{"formula": "trigonal NiZnLiF6", "sg": "P-31c, trigonal", "xc": "PBE+U", "net magnetic moment [μB per atom]": 0.00}
{"formula": "trigonal Al2SeS", "sg": "P3m1, trigonal", "case": "P3m1 chemical order, 0% hetero-pairs", "xc": "PBE+D3(BJ)", "volume [Å³ per atom]": 22.9}